Q: What does r²SCAN+rVV10 give for AgCl (100) on top of As₂Te₃ (100)?
A: The work per unit area to separate the interface into two free surfaces is 0.36 J m-2, the shortest nearest-neighbor distance across the interface is 2.73 Å and the dipole potential step across the interface is 0.95 eV.

Task: estimate the r²SCAN+rVV10 with HSE06 band edges result for the NiTe₂/ML h-BN contact.
Answer: n-type Schottky barrier 3.36 eV and p-type Schottky barrier 2.261 eV

Task: estimate the r²SCAN+rVV10 result for Rh(111) on TiSi2(001) (C49 structure).
Answer: interfacial distance 1.81 Å

Q: What does r²SCAN+rVV10 give for Rh(001) on CaF2(110) (fluorite structure)?
A: The interfacial distance is 2.51 Å.